Simulation summary

Crystal	Symmetry	System	Method	Remark	Result
trigonal Al₃Ni₂	P-3m1, no. 164	He trapped at a vacancy of Ni, helium with 8 Al and 5 Ni in its coordination shell	r2SCAN meta-GGA	-	Bader charge on He -0.14 e; volume of the He atom's Bader basin 5.4 Å3
amorphous La2Si2O7	-	one He atom, at one cell's lowest site, centred 2.62 Å from the nearest atom of the undisturbed glass, closest contact He to O 2.63 Å, at rest	r2SCAN+rVV10	a learned potential made the glass	Bader charge on He -0.02 e; largest atomic displacement u_max (glass atoms only) 0.06 Å; glass strain energy 0.00 eV
orthorhombic Ni₂Si	Pnma, no. 62	interstitial helium (Heᵢ), helium in its most stable position, adjacent to 2 Ni, with off-site displacement of host Ni	r2SCAN meta-GGA	-	Bader charge on He -0.10 e; volume of the He atom's Bader basin 3.6 Å3
CoSi	P213	He trapped at a vacancy of Co, He next to 7 Si and 6 Co	r2SCAN meta-GGA	-	Bader charge on He -0.13 e; volume of the He atom's Bader basin 4.3 Å3
Na₂Si₂O₅ (amorphous)	-	one He atom, static structure, most stable location in one simulation box, center-to-nearest-atom distance in undisturbed glass: 2.67 Å, shortest contact: He···Na 2.67 Å	r2SCAN+rVV10	a learned potential made the glass	Bader charge on He -0.02 e; largest atomic displacement u_max (glass atoms only) 0.05 Å; glass strain energy 0.00 eV
cubic Al	Fm-3m, no. 225	interstitial He at the coherent twin boundary on (111)	r2SCAN (VASP)	-	Bader charge of He at the lowest-energy site in the fault -0.2 e; d_min(He–Al) at the minimum-energy site in the fault 2.002 Å; QTAIM charge of He at a site remote from the fault -0.3 e; shortest nearest-neighbour distance d(He–Al) at a site remote from the fault 2.156 Å; relaxation volume at a bulk-like site far from the fault plane 12.6 Å3
cubic Ta	Im-3m, no. 229	Heᵢ diffusion, highest-energy TS for 3D migration, He neighbors: 3 Ta	r2SCAN meta-GGA	-	Bader charge on He -0.22 e; volume of the He atom's Bader basin 3.9 Å3
Ti	P63/mmc	He trapped at a vacancy, He next to 3 Ti	r2SCAN meta-GGA	-	Bader charge on He -0.13 e; volume of the He atom's Bader basin 6.1 Å3